Computed values

crystal & space group & functional & result \\
\hline
Rh$_{2}$NiZn$_{4}$ & I4/mmm, no. 139 & GGA-PBEsol & N(E) within ~0.2 eV of E$_{F}$ 0.192 states/eV per atom; Voigt–Reuss–Hill shear modulus 72.01 GPa; E$_{Hill}$ 187.5 GPa; C11 205.7 GPa; C12 125.8 GPa; C13 132.4 GPa \\
Ti$_{4}$Mo & I4/m, no. 87 & r²SCAN & N(E) within ~0.2 eV of E$_{F}$ 1.493 states/eV per atom; directionally averaged bare plasma frequency 3.997 eV; basal-plane Drude plasma energy ħω_p 3.488 eV; c-axis unscreened plasma energy 4.857 eV; ρ × λ (directional average) 8.287 10⁻¹⁶ Ω m²; in-plane ρλ product 11.33 10⁻¹⁶ Ω m² \\
SrIrZn & P-6m2 & HSEsol & N(E) within ~0.2 eV of E$_{F}$ 0.283 states/eV per atom; mean magnitude of the group velocity on the Fermi surface 8.212 10⁵ m/s \\
ordered Ti$_{3}$Ge$_{0.5}$Si$_{0.5}$ & P$\bar{6}$m2, no. 187 & LDA (VWN) & N(E) within ~0.2 eV of E$_{F}$ 0.888 states/eV per atom \\
W2B & I4/mcm & DFT-LDA & N(E) within ~0.2 eV of E$_{F}$ 0.574 states/eV per atom \\
YAgZnAl$_{2}$ & I4mm, no. 107 & GGA-PBEsol & N(E) within ~0.2 eV of E$_{F}$ 0.423 states/eV per atom; Voigt–Reuss–Hill shear modulus 42.57 GPa; E$_{Hill}$ 110.5 GPa; C11 141.1 GPa; C12 48.78 GPa; C13 78.43 GPa \\
CaNb$_{2}$Ir$_{2}$ & I4/mmm, no. 139 & r²SCAN-L & N(E) within ~0.2 eV of E$_{F}$ 0.549 states/eV per atom \\
Co$_{3}$TlAl$_{2}$ & P4/mmm, no. 123 & SCAN & N(E) within ~0.2 eV of E$_{F}$ 0.459 states/eV per atom \\
PtGe & P4/nmm & DFT-LDA & N(E) within ~0.2 eV of E$_{F}$ 0.159 states/eV per atom; mean magnitude of the group velocity on the Fermi surface 8.343 10⁵ m/s \\
ordered PbSi$_{0.5}$Ge$_{1.5}$ & Cm, no. 8 & r²SCAN & N(E) within ~0.2 eV of E$_{F}$ 0.082 states/eV per atom \\
MoGaSb & I4mm & DFT-LDA & N(E) within ~0.2 eV of E$_{F}$ 0.212 states/eV per atom; mean magnitude of the group velocity on the Fermi surface 3.451 10⁵ m/s \\
TiTeSe$_{4}$ & C2/m, no. 12 & GGA-PBEsol & N(E) within ~0.2 eV of E$_{F}$ 0.216 states/eV per atom \\
β′-Ni$_{2}$TiAl & - & HSE & N(E) within ~0.2 eV of E$_{F}$ 0.621 states/eV per atom; mean magnitude of the group velocity on the Fermi surface 4.127 10⁵ m/s \\
Ga$_{5}$PBi$_{2}$Sb$_{2}$ & R3m, no. 160 & DFT-LDA & N(E) within ~0.2 eV of E$_{F}$ 0.074 states/eV per atom \\
NbCoGe & P4/nmm, no. 129 & r²SCAN & N(E) within ~0.2 eV of E$_{F}$ 0.397 states/eV per atom \\
Ti2TaNb3 & Cmmm & HSE & N(E) within ~0.2 eV of E$_{F}$ 1.197 states/eV per atom; Voigt–Reuss–Hill shear modulus 37.25 GPa; E$_{Hill}$ 103.3 GPa; ν$_{VRH}$ 0.387; polycrystalline longitudinal sound velocity 4.811 km s⁻¹; v$_{t}$ (polycrystal) 2.068 km s⁻¹ \\